Cu2BeGeS4 (I-42m) | AMSET without the carriers' screening of phonons (r²SCAN's bands fitted to HSE06's, with spin-orbit coupling) | μe (n = 10¹⁹ cm⁻³, 600 K, AMSET): 37 cm²/Vs
CuGa3As2Se2 (P-4m2) | AMSET without the carriers' screening of phonons (r²SCAN's bands fitted to HSE06's, with spin-orbit coupling) | μe (n = 10¹⁹ cm⁻³, 600 K, AMSET): 425 cm²/Vs